BeCu2Cl4 [I-42m, #121], neutral native Cu interstitial, 35-atom cell
functional: r2SCAN+D4
total magnetic moment per cell: 1 μ_B
largest atomic spin magnetic moment: 0.155 μ_B

rhombohedral BiAlO3, Al-site Au, 1 in 8
functional: TASK
total magnetic moment per cell: 1.997 μ_B
largest atomic spin magnetic moment: 0.939 μ_B

fluorite americium dioxide, O-site N, 1 in 16
functional: HSE06
total magnetic moment per cell: 39 μ_B
largest atomic spin magnetic moment: 4.820 μ_B

Cs2LuAgCl6 [Fm-3m, #225], neutral vacancy on the Cl sublattice, 40-atom cell
functional: r2SCAN
total magnetic moment per cell: 1 μ_B
largest atomic spin magnetic moment: 0.347 μ_B

MgZn7O8 [C2, #5], neutral vacancy on the Zn sublattice (site 1 of 4), 32-atom cell
functional: HSE06
total magnetic moment per cell: 2 μ_B
largest atomic spin magnetic moment: 0.598 μ_B

LaTaO4 [Cmc21], Sn substituting for Ta, 1 in 4
functional: GAM
total magnetic moment per cell: 1 μ_B
largest atomic spin magnetic moment: 0.511 μ_B

BaP2O4H4 [Ccce, #68], neutral vacancy on the H sublattice, 44-atom cell
functional: rVV10
total magnetic moment per cell: 1 μ_B
largest atomic spin magnetic moment: 0.113 μ_B

Heusler MnCu2In, Mn-site Mg, 1 in 8
functional: r2SCAN
remark: doubtful
total magnetic moment per cell: 28.44 μ_B